Relaxed structures from a DFT study of F on C's site next to Sc on Si's site in SiC (P63mc); 4H polytype

They can include metastable forms, forms that only their symmetry keeps from distorting, and reference structures, such as a clean host or a free molecule. Many lattices were held, and may come from another functional. Learned potentials proposed many of the starting structures, and made any amorphous part.

A supercell with the defect (47 C, 1 F, 1 Sc and 47 Si atoms, charge +1, net moment 1 μB), relaxed in r2SCAN:
96
Lattice="9.2337 5.3311 0 -9.2337 5.3311 0 0 5.3311 10.0772" pbc="T T T"
Si 1.568 2.68 0.012
Si -6.127 5.325 0.009
Si -3.078 5.345 0.005
Si 0.012 5.36 0.009
Si -1.561 7.966 0.003
Si 1.553 7.991 0.006
Si 4.581 7.991 0.003
Si -1.489 2.947 0.134
Si 0.267 10.564 0.134
C -1.527 2.697 1.938
C 1.55 2.669 1.891
C -6.15 5.333 1.896
C -3.075 5.333 1.893
C 0.007 5.336 1.899
C 3.085 5.333 1.879
C 6.183 5.348 1.943
C -4.612 8 1.882
C -1.535 7.995 1.891
C 1.544 7.999 1.891
C 4.617 7.997 1.888
C 0.035 10.656 1.936
Si 0.029 1.79 2.547
Si -4.615 4.438 2.518
Si 1.556 4.449 2.52
Si 4.646 4.46 2.499
Si -6.14 7.114 2.526
Si -3.08 7.116 2.519
Si 0.005 7.114 2.522
Si 3.083 7.1 2.518
Si 6.15 7.097 2.53
Si -1.551 9.776 2.525
Si -1.535 4.48 2.562
Si 1.574 9.757 2.562
C 1.545 4.435 4.407
C -1.541 4.45 4.436
C -6.155 7.107 4.417
C -3.081 7.106 4.414
C 0.005 7.108 4.412
C 3.074 7.101 4.409
C 6.158 7.119 4.424
C -4.62 9.775 4.405
C -1.529 9.775 4.417
C 1.542 9.765 4.432
C 4.604 9.765 4.402
C 0.006 12.437 4.422
Si -3.106 5.323 5.019
Si 0.014 5.331 5.015
Si 3.081 5.327 5.03
Si -7.69 7.996 5.042
Si -4.619 8.009 5.027
Si -1.537 8.004 5.011
Si 1.542 7.989 5.043
Si 4.608 7.99 5.03
Si 7.697 7.994 5.039
Si -3.08 10.664 5.027
Si 0.001 10.657 5.043
Si 3.074 10.661 5.035
C 0.012 5.323 6.908
C -4.621 8.008 6.912
C -1.542 8.006 6.909
C 1.531 7.989 6.935
C 4.592 7.976 6.908
C 6.088 10.624 6.918
C -6.167 10.656 6.921
C -3.082 10.657 6.928
C -0.008 10.655 6.927
C 3.051 10.653 6.911
C -1.53 13.318 6.919
C 1.533 13.327 6.933
Si -1.576 6.196 7.309
Si 1.541 6.218 7.547
Si 6.137 8.815 7.539
Si -3.082 8.88 7.541
Si -0.001 8.886 7.548
Si -4.629 11.539 7.55
Si 4.548 11.574 7.539
Si -0.007 14.218 7.544
Si -6.162 8.889 7.555
Si 3.074 8.883 7.552
Si -1.542 11.543 7.556
Si 1.524 11.549 7.554
C 6.15 8.7 9.378
C 3.081 8.888 9.446
C -4.626 11.523 9.449
C 4.456 11.639 9.378
C 1.569 6.235 9.452
C -3.061 8.845 9.454
C -6.17 8.909 9.453
C 0.031 8.907 9.454
C -1.525 11.526 9.455
C 1.511 11.563 9.451
C -0.031 14.254 9.456
Sc 6.282 10.734 9.821
F -1.128 6.465 9.909
Si 3.066 10.674 10.067
Si -4.615 13.31 10.068

A supercell with the defect (47 C, 1 F, 1 Sc and 47 Si atoms, charge +1, net moment 1 μB), relaxed in HSE06:
96
Lattice="9.2337 5.3311 0 -9.2337 5.3311 0 0 5.3311 10.0772" pbc="T T T"
Si 1.569 2.681 0.011
Si -6.127 5.327 0.009
Si -3.078 5.346 0.005
Si 0.012 5.36 0.009
Si -1.56 7.963 0.002
Si 1.553 7.991 0.005
Si 4.579 7.993 0.002
Si -1.49 2.949 0.135
Si 0.27 10.563 0.135
C -1.528 2.697 1.94
C 1.55 2.669 1.891
C -6.15 5.334 1.896
C -3.075 5.333 1.893
C 0.007 5.335 1.899
C 3.085 5.333 1.879
C 6.182 5.348 1.947
C -4.612 8 1.882
C -1.535 7.995 1.891
C 1.544 7.999 1.891
C 4.617 7.998 1.888
C 0.035 10.656 1.937
Si 0.029 1.79 2.547
Si -4.616 4.438 2.518
Si 1.556 4.448 2.519
Si 4.645 4.459 2.501
Si -6.141 7.114 2.526
Si -3.08 7.116 2.519
Si 0.005 7.114 2.522
Si 3.083 7.1 2.518
Si 6.149 7.098 2.533
Si -1.551 9.775 2.528
Si -1.535 4.48 2.562
Si 1.574 9.756 2.562
C 1.545 4.435 4.407
C -1.541 4.45 4.437
C -6.155 7.106 4.417
C -3.08 7.106 4.415
C 0.005 7.108 4.412
C 3.073 7.101 4.408
C 6.158 7.12 4.426
C -4.62 9.775 4.406
C -1.528 9.775 4.418
C 1.542 9.764 4.432
C 4.603 9.764 4.401
C 0.006 12.437 4.422
Si -3.106 5.323 5.018
Si 0.015 5.331 5.015
Si 3.081 5.326 5.03
Si -7.69 7.996 5.042
Si -4.619 8.009 5.027
Si -1.537 8.004 5.011
Si 1.543 7.989 5.043
Si 4.608 7.991 5.03
Si 7.697 7.995 5.039
Si -3.08 10.664 5.027
Si 0.001 10.657 5.043
Si 3.074 10.66 5.034
C 0.012 5.323 6.907
C -4.621 8.008 6.912
C -1.542 8.006 6.908
C 1.531 7.989 6.936
C 4.591 7.977 6.908
C 6.087 10.624 6.915
C -6.166 10.656 6.921
C -3.081 10.657 6.928
C -0.008 10.656 6.928
C 3.051 10.653 6.91
C -1.53 13.318 6.919
C 1.533 13.327 6.933
Si -1.577 6.195 7.302
Si 1.542 6.217 7.546
Si 6.137 8.815 7.537
Si -3.082 8.881 7.541
Si -0.001 8.886 7.547
Si -4.628 11.539 7.549
Si 4.548 11.574 7.538
Si -0.007 14.218 7.544
Si -6.161 8.888 7.555
Si 3.074 8.883 7.552
Si -1.542 11.543 7.556
Si 1.525 11.549 7.554
C 6.152 8.701 9.377
C 3.081 8.889 9.446
C -4.626 11.523 9.448
C 4.457 11.641 9.377
C 1.569 6.236 9.451
C -3.062 8.846 9.454
C -6.172 8.91 9.453
C 0.031 8.907 9.454
C -1.525 11.524 9.455
C 1.511 11.563 9.451
C -0.03 14.253 9.456
Sc 6.277 10.732 9.832
F -1.132 6.463 9.908
Si 3.065 10.675 10.066
Si -4.615 13.309 10.066

A supercell with the defect (47 C, 1 F, 1 Sc and 47 Si atoms, charge +1, net moment 1 μB), relaxed in PBEsol:
96
Lattice="9.2337 5.3311 0 -9.2337 5.3311 0 0 5.3311 10.0772" pbc="T T T"
Si 1.567 2.679 0.012
Si -6.13 5.326 0.01
Si -3.08 5.347 0.005
Si 0.012 5.358 0.011
Si -1.558 7.963 0.006
Si 1.553 7.989 0.006
Si 4.58 7.994 0.005
Si -1.495 2.955 0.13
Si 0.27 10.556 0.131
C -1.529 2.693 1.938
C 1.549 2.668 1.892
C -6.151 5.334 1.897
C -3.076 5.333 1.894
C 0.006 5.334 1.901
C 3.083 5.332 1.881
C 6.179 5.346 1.931
C -4.613 7.999 1.884
C -1.535 7.993 1.894
C 1.543 7.998 1.892
C 4.616 7.999 1.89
C 0.03 10.657 1.936
Si 0.027 1.789 2.545
Si -4.616 4.439 2.52
Si 1.555 4.447 2.521
Si 4.644 4.459 2.498
Si -6.142 7.114 2.527
Si -3.081 7.115 2.521
Si 0.005 7.113 2.524
Si 3.083 7.1 2.519
Si 6.148 7.096 2.527
Si -1.553 9.775 2.522
Si -1.536 4.479 2.562
Si 1.573 9.757 2.561
C -1.541 4.45 4.439
C 1.546 4.434 4.408
C -6.154 7.106 4.418
C -3.08 7.106 4.417
C 0.006 7.108 4.415
C 3.074 7.101 4.409
C 6.158 7.119 4.422
C -4.619 9.775 4.403
C -1.529 9.777 4.415
C 1.542 9.765 4.433
C 4.604 9.765 4.405
C 0.006 12.437 4.421
Si -3.103 5.324 5.024
Si 0.015 5.331 5.017
Si 3.082 5.326 5.03
Si -7.69 7.996 5.043
Si -4.619 8.01 5.028
Si -1.536 8.004 5.013
Si 1.543 7.989 5.045
Si 4.609 7.991 5.03
Si 7.697 7.994 5.039
Si -3.08 10.665 5.026
Si 0.001 10.658 5.042
Si 3.074 10.661 5.036
C 0.017 5.321 6.911
C -4.619 8.008 6.913
C -1.541 8.011 6.912
C 1.533 7.99 6.936
C 4.592 7.978 6.908
C 6.089 10.625 6.928
C -6.164 10.656 6.92
C -3.082 10.659 6.926
C -0.008 10.658 6.927
C 3.053 10.652 6.912
C -1.53 13.319 6.92
C 1.535 13.326 6.933
Si -1.57 6.199 7.289
Si 1.545 6.218 7.547
Si 6.138 8.816 7.541
Si -3.083 8.885 7.542
Si 0.001 8.89 7.548
Si 4.55 11.575 7.542
Si -0.005 14.215 7.546
Si -6.161 8.888 7.556
Si 3.075 8.884 7.554
Si -4.628 11.541 7.55
Si -1.542 11.544 7.558
Si 1.526 11.549 7.555
C 1.571 6.236 9.449
C 6.151 8.703 9.383
C 3.081 8.888 9.447
C -4.628 11.525 9.449
C 4.46 11.638 9.383
C -6.172 8.908 9.454
C -3.069 8.852 9.453
C 0.034 8.908 9.452
C -1.526 11.524 9.456
C 1.513 11.561 9.451
C -0.029 14.244 9.455
Sc 6.279 10.733 9.82
F -1.138 6.461 9.865
Si 3.066 10.672 10.069
Si -4.618 13.31 10.071

A supercell with the defect (47 C, 1 F, 1 Sc and 47 Si atoms, charge +1, net moment 1 μB), relaxed in RPBE:
96
Lattice="9.2337 5.3311 0 -9.2337 5.3311 0 0 5.3311 10.0772" pbc="T T T"
Si 1.569 2.68 0.012
Si -6.127 5.326 0.01
Si -3.079 5.347 0.005
Si 0.013 5.36 0.011
Si -1.558 7.962 0.006
Si 1.553 7.99 0.005
Si 4.58 7.995 0.004
Si -1.493 2.963 0.133
Si 0.278 10.553 0.133
C -1.529 2.693 1.94
C 1.549 2.669 1.892
C -6.151 5.334 1.897
C -3.076 5.333 1.894
C 0.007 5.335 1.901
C 3.084 5.332 1.88
C 6.18 5.346 1.938
C -4.613 8 1.884
C -1.535 7.994 1.893
C 1.543 7.998 1.891
C 4.617 7.998 1.889
C 0.03 10.657 1.937
Si 0.027 1.79 2.546
Si -4.616 4.438 2.519
Si 1.555 4.448 2.521
Si 4.644 4.459 2.5
Si -6.141 7.114 2.527
Si -3.081 7.115 2.521
Si 0.005 7.113 2.525
Si 3.083 7.1 2.519
Si 6.148 7.096 2.53
Si -1.553 9.774 2.525
Si -1.536 4.479 2.563
Si 1.573 9.756 2.562
C -1.542 4.45 4.439
C 1.545 4.434 4.408
C -6.155 7.106 4.417
C -3.081 7.106 4.417
C 0.005 7.108 4.415
C 3.073 7.101 4.409
C 6.158 7.119 4.424
C -4.62 9.775 4.404
C -1.53 9.775 4.417
C 1.541 9.765 4.433
C 4.603 9.765 4.403
C 0.006 12.436 4.422
Si -3.105 5.324 5.022
Si 0.014 5.331 5.018
Si 3.081 5.326 5.03
Si -7.69 7.996 5.042
Si -4.619 8.009 5.027
Si -1.537 8.003 5.014
Si 1.543 7.989 5.044
Si 4.608 7.991 5.029
Si 7.697 7.994 5.039
Si -3.08 10.664 5.026
Si 0 10.658 5.043
Si 3.074 10.661 5.035
C 0.015 5.322 6.913
C -4.62 8.009 6.913
C -1.542 8.008 6.914
C 1.532 7.99 6.937
C 4.591 7.977 6.908
C 6.084 10.622 6.922
C -6.165 10.656 6.92
C -3.082 10.658 6.927
C -0.008 10.657 6.927
C 3.051 10.652 6.911
C -1.53 13.318 6.919
C 1.534 13.326 6.934
Si -1.576 6.195 7.294
Si 1.544 6.217 7.548
Si 6.137 8.815 7.539
Si -3.083 8.883 7.542
Si 0 8.889 7.548
Si -4.628 11.54 7.55
Si 4.548 11.574 7.54
Si -0.006 14.216 7.546
Si -6.161 8.888 7.555
Si 3.075 8.884 7.553
Si -1.543 11.543 7.557
Si 1.525 11.549 7.555
C 1.574 6.237 9.449
C 6.152 8.7 9.381
C 3.083 8.889 9.447
C -4.626 11.525 9.448
C 4.457 11.641 9.38
C -6.172 8.91 9.453
C -3.068 8.851 9.452
C 0.036 8.911 9.452
C -1.525 11.523 9.455
C 1.513 11.563 9.451
C -0.03 14.245 9.455
Sc 6.278 10.732 9.823
F -1.126 6.468 9.858
Si 3.065 10.673 10.069
Si -4.617 13.31 10.069
